r2SCAN+U run on MnBa₄O₅ (space group P-1) finished: largest atomic moment = 3.83 μB, magnetisation = 0.00 T, lead of parallel spins over the best other order = -96 meV per magnetic atom